Computed values

Task: estimate the r²SCAN result for ScCuGa [Pnma].
Answer: average partial charge on scandium by Bader partitioning 1.57 e, average partial charge on copper by Bader partitioning -0.86 e and average partial charge on gallium by Bader partitioning -0.71 e